With r2SCAN, we obtain for monoclinic BaSiP2O8 (C2/m, no. 12) (-1% uniaxial deformation along [010]) a lattice constant a of 7.947 Å, a lattice constant b of 4.924 Å, a lattice constant c of 7.677 Å, a density of 3.942 g/cm³, a mean distance to the nearest neighbour of 1.649 Å and a shortest distance from Ba to its first shell of neighbours of 2.773 Å.
With HSE06, we obtain for monoclinic AlPd5 (C2/m, no. 12) (at the lattice parameters of Pd5Sn) a lowest optical phonon at the zone centre (negative if imaginary) of 54.06 cm⁻¹.
Calculations on orthorhombic Pb3SnC2Ge2 (Pmm2, no. 25) ((001) plane strained biaxially by -0.8%) with PBEsol yield a density of states within about 0.2 eV of the Fermi level of 0.291 states/eV per atom, an energy relative to the unstrained cell of 0.901 meV/atom and a mean in-plane stress, positive in tension of -0.655 GPa.
With LDA, we obtain for Zn4S3Se (I4/mmm) a density of states within about 0.2 eV of the Fermi level of 0.299 states/eV per atom.